{"formula": "tetragonal perovskite SrHfO₃", "case": "tantalum dopant on a hafnium site, x_Ta = 12.5%", "xc": "r2SCANh", "remark": "doubtful", "net spin magnetisation per cell [μB]": 0.500, "largest local spin magnetic moment μ_spin [μB]": 0.268}
{"formula": "LiLa2FeO6", "sg": "R-3", "case": "Ti substituting for Fe, 1 in 4", "xc": "HSE06", "remark": "not the ground state; doubtful", "net spin magnetisation per cell [μB]": 10}